{"compound": "Sr2K2NiO2S2", "space_group": "I4/mmm", "method": "MACE-MPA-0 (machine-learned potential)", "mean atomic volume [Å3/atom]": 21.1}
{"compound": "Si₃GeS₄", "space_group": "Cm", "method": "DFT-LDA", "formation enthalpy [eV atom⁻¹]": -0.45}